{"compound": "W3Zn2CdMg6", "space_group": "Fmmm", "method": "DFT (PBEsol)", "average volume per atom [Å3/atom]": 17.0}
{"compound": "VNbMoP3", "space_group": "R3", "system": "(0001) biaxial strain, ε = +1.6%", "method": "DFT (r2SCAN)", "average volume per atom [Å3/atom]": 14.9}